Task: estimate the DFT-r2SCAN result for substitutional silicon on the oxygen site (3-fold site) in CaCu₂O₃ (Pmmn, no. 59) (on 1 of 24 sublattice sites).
Answer: density of states within about 0.4 eV of the Fermi level 0.259 states/eV per atom